DFT results

NiAsSe3 (C2/m) was studied in rev-vdW-DF2, where its distance from selenium to the closest atom in its first coordination shell equals 2.410 Å and its longest center-to-vertex distance in the Se coordination polyhedron equals 2.683 Å.

W3MoSe3Te5 (Pm) was studied in r²SCAN+D3(BJ), where its distance from selenium to the closest atom in its first coordination shell equals 2.509 Å and its longest center-to-vertex distance in the Se coordination polyhedron equals 2.701 Å.

Within rev-vdW-DF2, Ge4SSe3 (Pm) is found to have a distance from selenium to the closest atom in its first coordination shell of 2.576 Å and a longest center-to-vertex distance in the Se coordination polyhedron of 2.603 Å.

In4Se3S (Cm) was studied in PBE+D3(BJ), where its distance from selenium to the closest atom in its first coordination shell equals 2.649 Å and its longest center-to-vertex distance in the Se coordination polyhedron equals 2.667 Å.

SnGeSe4 (P-3m1) (+4.5% shear strain between [0001] and [1-100]) was studied in PBE+D3(BJ) (remark: doubtful), where its distance from selenium to the closest atom in its first coordination shell equals 2.583 Å.

Within DFT-PBEsol, PtPdSe4 (P2_1/c) is found to have a distance from selenium to the closest atom in its first coordination shell of 2.399 Å and a longest center-to-vertex distance in the Se coordination polyhedron of 2.443 Å.

Within PBE+D3(BJ), Al8Te2Se5S (Pm) is found to have a distance from selenium to the closest atom in its first coordination shell of 2.438 Å and a longest center-to-vertex distance in the Se coordination polyhedron of 2.492 Å.

Sn6SSe2Te3 (C2/m) was studied in DFT-PBEsol, where its distance from selenium to the closest atom in its first coordination shell equals 2.977 Å and its longest center-to-vertex distance in the Se coordination polyhedron equals 2.982 Å.

Within PBE+D3(BJ), Al4S3Se3 (P2/m) is found to have a distance from selenium to the closest atom in its first coordination shell of 2.433 Å and a longest center-to-vertex distance in the Se coordination polyhedron of 2.706 Å.

W3MoSe4Te4 (Pm) was studied in rev-vdW-DF2, where its distance from selenium to the closest atom in its first coordination shell equals 2.541 Å and its longest center-to-vertex distance in the Se coordination polyhedron equals 2.563 Å.

Pb4SSe2Te (C2/m) was studied in DFT-PBEsol, where its distance from selenium to the closest atom in its first coordination shell equals 3.050 Å and its longest center-to-vertex distance in the Se coordination polyhedron equals 3.072 Å.

WPtSe4 (P2/m) was studied in rVV10, where its distance from selenium to the closest atom in its first coordination shell equals 2.559 Å and its longest center-to-vertex distance in the Se coordination polyhedron equals 2.621 Å.

Within rev-vdW-DF2, WMo3Se2Te6 (Pm) is found to have a distance from selenium to the closest atom in its first coordination shell of 2.543 Å and a longest center-to-vertex distance in the Se coordination polyhedron of 2.563 Å.

W3MoS4Se4 (Cm) was studied in PBE+D3(BJ), where its distance from selenium to the closest atom in its first coordination shell equals 2.524 Å and its longest center-to-vertex distance in the Se coordination polyhedron equals 2.539 Å.

Within DFT-r2SCAN, PbSe2O5 (lead diselenite) (P2_1/c) is found to have a distance from selenium to the closest atom in its first coordination shell of 1.670 Å and a longest center-to-vertex distance in the Se coordination polyhedron of 1.855 Å.

MoSeO4 (P2/m) was studied in DFT-PBEsol, where its distance from selenium to the closest atom in its first coordination shell equals 2.037 Å and its longest center-to-vertex distance in the Se coordination polyhedron equals 2.089 Å.

Zn3S2Se (Cm) was studied in DFT-r2SCAN, where its distance from selenium to the closest atom in its first coordination shell equals 2.417 Å and its longest center-to-vertex distance in the Se coordination polyhedron equals 2.447 Å.

Within PBE+D3(BJ), In3Ga3S2Se4 (Cm) is found to have a distance from selenium to the closest atom in its first coordination shell of 2.501 Å and a longest center-to-vertex distance in the Se coordination polyhedron of 2.629 Å.

Within DFT-PBE, Cd3ZnS2Se2 (Pm) is found to have a distance from selenium to the closest atom in its first coordination shell of 2.497 Å and a longest center-to-vertex distance in the Se coordination polyhedron of 2.672 Å.

Pb3CdSe4 (C2/m) was studied in DFT-r2SCAN, where its distance from selenium to the closest atom in its first coordination shell equals 2.897 Å and its longest center-to-vertex distance in the Se coordination polyhedron equals 3.184 Å.

HfVSe4 (Pc) was studied in DFT-PBEsol, where its distance from selenium to the closest atom in its first coordination shell equals 2.367 Å and its longest center-to-vertex distance in the Se coordination polyhedron equals 2.855 Å.

Within DFT-PBE, MgMnSe2 (Cm) is found to have a distance from selenium to the closest atom in its first coordination shell of 2.543 Å and a longest center-to-vertex distance in the Se coordination polyhedron of 2.607 Å.

Within DFT-r2SCAN, InGaAl2Se6 (Cm) is found to have a distance from selenium to the closest atom in its first coordination shell of 2.341 Å and a longest center-to-vertex distance in the Se coordination polyhedron of 2.656 Å.

Within rev-vdW-DF2, Sn2Ge2SSe3 (Pm) is found to have a distance from selenium to the closest atom in its first coordination shell of 2.576 Å and a longest center-to-vertex distance in the Se coordination polyhedron of 2.802 Å.